First-principles data

InGaZnO₄ (amorphous, low density, 5.24 g/cm³), O atom (bonded to 2 Ga and 1 Zn; 2.91 Å from the defect) at an O vacancy with one H 2.5 Å away (charge -1; as H on metal; the missing O was bonded to 2 In and 2 Zn; the metals nearest to the vacant site are In at 1.7 Å, Zn at 1.8 Å, In at 2.1 Å, Zn at 2.3 Å and Ga at 3.4 Å) | DFT (r2SCAN) (remark: such values missed their lab check; a learned potential made the glass; it may ionize in a larger cell; metals trap two of the electrons, and in HSE06 such forms are almost never as stable as charge +1; the sign means little, as η is near 1) | ¹⁷O quadrupolar coupling constant C_Q 4.79 MHz | ηQ 0.91
reconstructed a-SiO₂ surface with OH, further modified with 0.7 HF per nm², recoil ejection of Si(OH)2 from the surface, entire Si(OH)₂ fragment knocked perpendicularly away from the surface, initially held by 2 Si–O bonds with its Si atom 2.52 Å lower than the highest atom, lateral cell area 1.45 nm², 0 K | RPBE on r²SCAN geometries (remark: not checked against measurements; a learned potential made the glass) | unrelaxed removal energy of neutral Si(OH)₂ (all atoms fixed) 9.69 eV
B1 magnesia, Ti_Mg–B_Mg, charge 0, spin 3/2, about C1 symmetry, nucleus: O with 1 B at 1.54 Å and 5 Mg at 2.08 to 2.37 Å, 3.49 Å from the atom with the most spin | hybrid DFT (HSE06) (remark: a state with opposed spins is lower; the ground state is unsure) | Np↑ − Np↓ in the atom's PAW sphere 0.020 electrons
a free-standing (001) film of 6 cation layers cut from monoclinic (P21/c) ZrO2, 2×1 cell, bare, doped with 2 Al for Zr and 1 O vacancy per 54 Å² cell, dopants in the second cation layer | one-shot HSE06 on r²SCAN+rVV10 orbitals and geometries (remark: not checked against measurements) | reaction energy for Al doping from corundum with monoclinic ZrO₂ as the by-product 0.642 eV per Al
a-InZnO (In:Zn = 2:1), O atom (bonded to 3 In and 2 Zn; 3.07 Å from the defect) at an O vacancy (charge +2; the missing O was bonded to 3 In and 1 Zn; nearest metals Zn at 2.0 Å, In at 2.4 Å, In at 2.5 Å, In at 2.6 Å and In at 3.3 Å) | LAK on r²SCAN geometries (remark: such values missed their lab check; a learned potential made the glass) | ¹⁷O quadrupolar coupling constant C_Q -2.40 MHz
clean (100) surface of ZrN, etch step CH3F(g) → CH3 (on 1 Zr) + F (on 1 Zr) (CH3F breaking its C-F bond), 1.36 nm² supercell | RPBE//r²SCAN+rVV10 (remark: not checked against measurements) | initial-state adsorption energy E_ads (negative values indicate binding) 0.01 eV | product energy with respect to the separated reactants -2.69 eV
iridium adatom on vanadium (110) | r²SCAN+rVV10 (remark: this method missed its lab check on barriers; the slab's magnetism may be an artefact) | lowest hopping diffusion barrier 0.456 eV
anatase TiO2 in I41/amd, Pd migration by the interstitial mechanism, path: the lowest for long-range travel, charge +2 | DFT (r2SCAN) (remark: not checked against measurements) | Em 1.38 eV | migration volume (positive if pressure raises the barrier) 3.6 Å³ | slope of migration energy vs. tensile biaxial strain in the (001) plane 11 meV/% | lowest (signed) strain coefficient of the migration energy among orientations, under uniaxial tension along [100] -72 meV/% | highest change in migration barrier per unit tensile strain over all orientations, uniaxial stress along [100] 81 meV/%
Pt(PF₃)₃ + CH₄ → PtH(CH₃)(PF₃)₃ (gas phase, oxidative addition) | ωB97M-V//ωB97X-D3(BJ) (remark: this method missed its lab check on activation energies) | enthalpy of the singlet transition state relative to the separated reactants at 298 K 126.0 kJ mol⁻¹
zinc-blende GaAs in F-43m, Ga on As's site next to N on As's site, in its lowest form at each charge | hybrid DFT (HSE06) | lowest of the three principal elastic dipole components, charge -1, Fermi level pinned to the VBM (positive = lattice dilation) -13.8 eV | intermediate principal value of the elastic dipole tensor (positive = expansive) for charge state -1, Fermi level at the VBM -10.7 eV | highest principal component of the elastic dipole tensor, P_max (charge state -1, Fermi level at the valence band maximum, positive for expansion of the host) -9.7 eV
LaCl₃ (101̄0) surface, reaction La(NH2)3* → La vacancy + La(NH2)3(g) at a top La atom (originally bonded to 8 Cl), 1.96 nm² supercell | rev-vdW-DF2//r²SCAN+rVV10 (remark: not checked against measurements; a state may be metastable) | energy required for desorption of the etch product 4.67 eV
m-hafnia, S_O–Nb_Hf, charge -1, spin 1, on the O site with 3 Hf at a mean 2.08 Å, about C1 symmetry, nucleus: Hf with 6 O at 2.04 to 2.34 Å and 1 S at 2.37 Å, 4.41 Å from the atom with the most spin | r²SCAN on HSE06 geometries | net spin within the atom's Voronoi cell 0.024 electrons
diamond cubic Si in Fd-3m, Se on Si's site next to interstitial F, net spin 0 μB at charge +1 and 1 μB at charge 0 | HISS (remark: it has rearranged away from the named sites; such values missed their lab check) | E_abs for electron photoemission to the conduction band from q = 0 (vertical) 0.07 eV | vertical emission energy for radiative hole capture at charge state 0 1.35 eV | optical ionization energy (vertical) for hole detrapping from charge +1 1.38 eV
the intermediate in the aqueous cleavage of the Si-Si bond of SiH3-SiH3 (a cluster model of silicon) by HF2⁻, no further explicit waters, etchant at 1 mol/L, associative path; at this point: adduct | ωB97M-V/SMD//B3LYP-D4 | Wiberg bond index of the Si–Si bond to the leaving group 0.96 | net atomic charge of the silicon centre from intrinsic atomic orbitals 0.70 e | q_IAO(leaving Si) 0.33 e | Si-F WBO (newly formed bond) 0.38
clean NiSi(010) (Pnma setting, b the shortest axis), Al atom (bonded to 2 C, and to Si of the surface) of intact adsorbed AlHMe2, θ = 0.89 nm⁻² | r²SCAN ΔSCF on r²SCAN+rVV10 geometries (remark: its lab check passed, but had no case like this; the thin slab distorts; the surface is metastable, as it has a lower form; partly dissociated, with a bond stretched by over 18%; its calibration, in a metal, may not carry over; at best metastable, as a reacted form is lower) | BE(Al 2p3/2) relative to the Fermi edge with single-line experimental calibration 72.55 eV
amorphous 2:3:1 indium-gallium-zinc oxide, Zn atom (bonded to 4 O; 3.05 Å from the defect) at an O vacancy holding two H (charge +2; as one H on metal and a hydroxyl; the missing O was bonded to 2 In and 1 Ga; nearest metals Ga at 1.8 Å, In at 2.1 Å, In at 2.5 Å, Ga at 2.9 Å and Zn at 3.1 Å) | DFT (r2SCAN) (remark: such values missed their lab check; a learned potential made the glass; the sign means little, as η is near 1) | ⁶⁷Zn quadrupole coupling constant (C_Q) -24.7 MHz | ηQ 0.94
beta-silicon nitride, Hᵢ–Al_Si, spin-polarized, total moment 0 μB at charge state 0 and 1 μB at charge state -1, not the lowest-energy structure but a metastable one at charge state -1 | hybrid DFT (HSE06) (remark: one charge is never the lowest (negative U); such values missed their lab check) | lattice relaxation energy in charge state 0, starting from the relaxed structure of charge state -1 1.81 eV | dimensionless Huang–Rhys coupling constant S for the defect relaxing in charge state 0 from its charge -1 geometry 29 | effective phonon energy ħΩ in charge state 0, along the 0/-1 configuration coordinate 58 meV | effective phonon energy ħΩ in charge state -1, along the 0/-1 configuration coordinate 50 meV | PL FWHM (0 K, hole capture, initial charge -1) 0.86 eV
polar orthorhombic (Pca21) ZrO₂ with Al on 3.12% of the cation sites and V on 3.12% of the cation sites, no applied stress, one SQS realization with cell contents Zr₃₀AlVO₆₄ | DFT (LDA) (remark: not checked against measurements) | mean electronic dielectric constant 5.59
Ge substituting for In near the a-HfO₂/a-In₃GaZn₂O₈ interface, z = 0.7 Å into a-In₃GaZn₂O₈ (z = 0 at interface 2), bonding neighbors: 6 O | HISS (remark: one site in one model; one charge is only metastable; the same calculation in HSE06 missed its lab check) | thermodynamic charge-state transition energy (+1/0) measured from the valence band top of amorphous In₃GaZn₂O₈ 4.42 eV
Pd_n cluster (n = 4) on a clean wurtzite ZnO(101̄0) slab, unreacted adsorbed state | rev-vdW-DF2 (remark: the same calculation in r2SCAN+rVV10 missed its lab check; the flat form isn't level) | E(heaped or upright) − E(flat-lying) -0.13 eV
amorphous Ga-Zn oxide (Ga:Zn = 2:1), O atom (bonded to 3 Ga; 2.78 Å from the defect) at interstitial H (charge -1; as H on metal; nearest metals Ga at 1.6 Å, Ga at 2.7 Å, Zn at 2.8 Å, Zn at 3.0 Å and Ga at 3.0 Å) | DFT (r2SCAN) (remark: such values missed their lab check; a learned potential made the glass; usually not the lowest form at this charge; includes a lasting rearrangement of the glass) | ¹⁷O quadrupolar coupling constant C_Q 4.22 MHz | ηQ 0.33
otherwise H-covered 3C-SiC(001)-2×1, reaction C2H2(g) → C2H2* (addition to dangling bonds; one C atom bonds to the bare site) at a bare Si atom, a neighbouring Si bears H, 1.52 nm² cell | r²SCAN+rVV10 (remark: this method missed its lab check on barriers) | activation energy with respect to the adsorbed reactant 0.11 eV | relative energy of the transition state (zero = separated reactants) -0.07 eV | reverse barrier height Eb,rev 1.07 eV | overall reaction barrier, maximum energy rise from any state to a subsequent state 0.11 eV
Ni–ring bond cleavage on Al-terminated Ni₂Al₃(101̄1) (Ni(cyclo[CCHCHCHCH])* → Ni* + cyclo[CCHCHCHCH]*) | harmonic transition-state theory on r²SCAN+rVV10//rev-vdW-DF2 (remark: the same calculation in rev-vdW-DF2 missed its lab check on barriers; the saddle is mainly another motion than the bond's breaking) | log10 of the forward rate constant in s⁻¹ at 200 °C -4.6 | log10 of the forward rate constant in s⁻¹ at 300 °C -1.5 | log10 of the forward rate constant in s⁻¹ at 400 °C 0.8 | base-10 logarithm of the per-site reverse rate constant in s⁻¹ at 300 °C and unit coverages 5.2
silicon vacancy near the interface between SiO₂ and Si₀.₅Ge₀.₅(001) strained to the Si lattice, 7.9 Å into Si₀.₅Ge₀.₅ from interface 1, site bonded to 2 Ge + 2 Si, EF at the Si₀.₅Ge₀.₅ VBM, against Si | HISS (remark: one site in one model; the defect moves or rebonds away from this site; not checked against measurements) | defect formation energy E_f for q = -3 6.36 eV
third transition state in the aqueous cleavage of the Si-O bond of Si(C6H5)(OH)2-OSiH3 (a cluster model of a low-k film or a silane's monolayer) by HF2⁻, 3 further explicit waters, etchant at 1 mol/L, associative path; at this point: Si-O breaks | B3LYP-D4/C-PCM | d(Si–O) for the bond to the leaving group 2.293 Å | magnitude of the imaginary wavenumber 119 cm⁻¹
an extra Cd atom in porous organosilicate glass (SiCOH) with two methyl groups to three Si, charge +1, Fermi level at mid-gap, mean over cells' lowest sites | PBEsol on r²SCAN geometries (remark: not checked against measurements; the glass is a bond-switching model) | solution energy with respect to elemental bulk Cd 2.39 eV | incorporation energy relative to an isolated Cd atom 1.19 eV
amorphous TiSi with one Ti atom replaced by La, mean across local environments, one per site | RPBE on r²SCAN geometries (remark: not checked against measurements; a learned potential made the glass; only 2 sites gave a value; sites were chosen for an easy hop of the host's atom) | barrier to jump into a neighbouring Ti vacancy 0.52 eV
Ni(CH2CHCH2)Cp adsorbed on Ni-terminated δ-Ni2Si(100) (axes b < a < c) precovered with 13.4 Si per nm², supercell area of 1.05 nm² | r²SCAN+rVV10//rev-vdW-DF2 (remark: the same calculation in rev-vdW-DF2 missed its lab check on clean surfaces; it binds differently on the clean surface) | weakening of adsorption relative to the clean surface (positive if weaker) 0.97 eV
additional Cl atom adsorbed on the Al-terminated (110) surface of Al₃Ta carrying 8.6 preadsorbed Cl per nm², supercell area of 1.4 nm² | rev-vdW-DF2 (remark: the surface itself rearranges; an adsorbed state may be short-lived; the layer has a lower arrangement that the search missed; may include a further rebuilding of the surface) | closest Cl(ads)–Al(surf) contact 2.19 Å
amorphous 1:1:4 indium-gallium-zinc oxide, Ga atom (bonded to 4 O; 3.11 Å from the defect) at an O vacancy with one H 3.0 Å away (charge -1; as H on metal; the missing O was bonded to 1 In and 2 Zn; the metals nearest to the vacant site are In at 1.5 Å, Zn at 1.7 Å, Zn at 2.6 Å, Ga at 3.1 Å and Zn at 3.1 Å) | LAK on r²SCAN geometries (remark: such values missed their lab check; a learned potential made the glass; metals trap two of the electrons, and in HSE06 such forms are almost never as stable as charge +1) | quadrupole interaction constant C_Q of the ⁷¹Ga nucleus 22.4 MHz
amorphous W₅₀Si₂₀N₃₀ with one W atom replaced by Mg, mean across local environments, one per site | PBEsol on r²SCAN geometries (remark: not checked against measurements; a learned potential made the glass; only 2 sites gave a value; sites were chosen for an easy hop of the host's atom) | binding energy to a neighboring W vacancy (positive = attractive) 0.31 eV | activation energy offset from tungsten self-diffusion by vacancy hopping (migration energy difference minus vacancy binding energy) -1.94 eV
the reaction Rh(Me-amd)(CO)2* → Rh(CH3NC(CH3)NCH2)(CO)2* + H* on Rh(111) precovered with 5.1 C2H5 per nm², 1.57 nm² cell, Me-amd: N,N'-dimethylacetamidinate | r²SCAN+rVV10//rev-vdW-DF2 (remark: the same calculation in rev-vdW-DF2 missed its lab check on clean surfaces' barriers; any barrier to entering the layer is left out; the slab's lower magnetic state isn't used) | TS energy vs. gas-phase reactant -1.18 eV